Calculated properties

CuAu-ordered AgInSe2 by r²SCAN+rVV10 => net magnetization 0.0 μB per atom
Sr2P2Se6 (P21/c) by hybrid DFT (HSE06) => net magnetization 0.0 μB per atom
Cu16Be7SnGeSi7Te32 (P-42m) by HSEsol => E_form -0.2 eV per atom
Li2Cr2O7 (C2/c) by hybrid DFT (HSE06) => theoretical E_g (direct) 3.89 eV
BaMgNi3O8 (R-3m), (01-12) surface, nonmagnetic calculation by r²SCAN+U => surface energy σ 1.1 J/m2
In4Se5S (I-4m2) by r²SCAN+rVV10 => bulk modulus B_0 50 GPa
Ta8Ni3Al13 (R-3m) by DFT (r2SCAN) => theoretical E_g 0.0 eV
Ni2Sn5 (I4/mmm) by DFT (r2SCAN) => cell volume per atom 21 Å^3/atom
IrGe (Pnma) by DFT (r2SCAN) => crystal elongation from the Wulff construction 1.13, flatness of the Wulff polyhedron 1.12, surface area fraction of the dominant form on the equilibrium crystal shape 36 %, average surface energy of the equilibrium crystal shape 1.62 J/m2, 5 nm particle formation energy -0.135 eV per atom, sphericity of the equilibrium crystal shape 0.93
CsRh3O6 (C2/m) by DFT (r2SCAN) => bulk modulus B_0 63 GPa
Co2CrGe Heusler alloy by DFT (r2SCAN) => highest magnetic moment on any atom 2.16 Bohr magnetons, magnetic polarization J 1.01 T, Fermi-level spin polarization magnitude 98 %, energetic preference for ferromagnetism over the lowest-lying alternative ordering 96 meV per magnetic atom
Ta4ReC4 (I4/m) by DFT (r2SCAN) => net magnetization 0.0 μB per atom
Mg3Sn3O6N2 (R-3m), (01-15) surface by DFT (r2SCAN) => surface energy σ 1.6 J/m2
RbY3In2Se6 (P-1) by DFT (r2SCAN) => ion-clamped dielectric constant (r²SCAN) 6.93
Pt2CuIn (P4/mmm) by DFT (r2SCAN) => volumetric mass density 15.31 g/cm³, energy relative to competing phases 9 meV/atom, atomization energy per atom 4.84 eV per atom, density of states at the Fermi level 0.26 per eV per atom
MoRu3 (P-6m2) by DFT (r2SCAN) => shear modulus 151 GPa, Young's modulus E 390 GPa
CsIr2B2 (Fddd) by r²SCAN+rVV10 => shear modulus 59 GPa, Young's modulus E 156 GPa
Na6CrO4(O2)2 (P21/c) by DFT (r2SCAN) => bulk modulus B_0 35 GPa
KLa3Hf4Sb2Te2O24 (P-3) by DFT (r2SCAN) => volumetric mass density 6.37 g/cm³, energy relative to competing phases 47 meV/atom, atomization energy per atom 5.93 eV per atom
VO2F (Pcca) by r²SCAN+rVV10 => E_form -2.6 eV per atom
BaSr3(O2)4 (Cmmm) by r²SCAN+rVV10 => theoretical E_g 3.1 eV
Al24Ge5TcO48 (P2/m) by DFT (r2SCAN) (remark: the magnetic order is undecided) => highest magnetic moment on any atom 1.67 Bohr magnetons, magnetic polarization J 0.04 T, energetic preference for ferromagnetism over the lowest-lying alternative ordering 0.0 meV per magnetic atom
TiTaV2O9I (P4/n), gap: G0W0, wavelength: 589, thickness: 500 by r²SCAN+rVV10 with independent particles and G0W0's gap => polarization anisotropy of the absorption onset 0.39 eV
Ca2YN2 (R-3m) by r²SCAN+rVV10 => E_form -1.4 eV per atom
Na5Mg4Au5Sc2Sn4O20 (P-1) by DFT (r2SCAN) => E_form -2.0 eV per atom
HfZrO4 (P-1) by r²SCAN+rVV10 => net magnetization 0.0 μB per atom
CuIrO2 (R-3m) by DFT (r2SCAN) => net magnetization 0.0 μB per atom
Ba5Al4Ge2O7 (P-31c) by hybrid DFT (HSE06) => theoretical E_g (direct) 0.98 eV, theoretical SOC-corrected band gap 0.79 eV
Mg2TiGeO6 (R3) by DFT (r2SCAN) => E_form -2.8 eV per atom
HgZn4Te3Se2 (P1) by r²SCAN+rVV10 => cell volume per atom 27 Å^3/atom
Ag7Ga6Te13 (C2221) by DFT (r2SCAN) => bulk modulus B_0 46 GPa
Li2Cu2HgZnSn2S8 (P-4) by hybrid DFT (HSE06) => theoretical SOC-corrected band gap 1.83 eV